DFT results

compound  space group  theory  result
barium gallate  Cmc2_1, No. 36  r²SCAN  me* 0.38 mₑ
C18H24CuN12O10V2  P-1  r²SCAN+rVV10  zz component of the Cu electric-field-gradient tensor in its principal axis system -9.67 ×10²¹ V/m²; electric field gradient asymmetry η at the copper nucleus 0.04; Cu quadrupolar coupling constant CQ (absolute value) 51.4 MHz; maximum copper nuclear quadrupole resonance (NQR) frequency 25.7 MHz; zz component of the V electric-field-gradient tensor in its principal axis system 5.08 ×10²¹ V/m²; electric field gradient asymmetry η at the vanadium nucleus 0.92